Computed values

freestanding (-101)-oriented monoclinic Hf<sub>0.5</sub>Zr<sub>0.5</sub>O<sub>2</sub> (P21/c) thin film with a thickness of 8 cation layers, Hf and Zr on alternate atomic planes, top and bottom surfaces each with 1 × (2 Cl in place of one O) per 35 Å² cell / r2SCAN+rVV10 (remark: not checked against measurements) / mean Bader charge of the cations in cation layer 1, counted inward from the surface and averaged over the two faces 2.59 e / mean Bader charge of the cations in cation layer 2, counted inward from the surface and averaged over the two faces 2.67 e / mean Bader charge of the cations in cation layer 3, counted inward from the surface and averaged over the two faces 2.66 e / mean Bader charge of the cations in cation layer 4, counted inward from the surface and averaged over the two faces 2.66 e
unsupported (011) nanosheet comprising 5 cationic layers of antipolar Pbca-HfO<sub>2</sub>, indexing cell: 10.0 × 5.2 × 5.0 Å, adsorbates: none / r2SCAN+rVV10 (remark: not checked against measurements; it may have no barrier to the lower form; only metastable) / mean Bader charge of the cations in cation layer 1, counted inward from the surface and averaged over the two faces 2.58 e / mean Bader charge of the cations in cation layer 2, counted inward from the surface and averaged over the two faces 2.64 e / mean Bader charge of the cations in cation layer 3, counted inward from the surface and averaged over the two faces 2.66 e
t-ZrO<sub>2</sub> (101) slab in vacuum (P42/nmc, 5 cation layers), indexing cell 3.6 Å × 3.6 Å × 5.2 Å, HF uptake of 4 per 45 Å² per side / r2SCAN+rVV10 (remark: not checked against measurements) / mean Bader charge of the cations in cation layer 1, counted inward from the surface and averaged over the two faces 2.71 e / mean Bader charge of the cations in cation layer 2, counted inward from the surface and averaged over the two faces 2.69 e / mean Bader charge of the cations in cation layer 3, counted inward from the surface and averaged over the two faces 2.69 e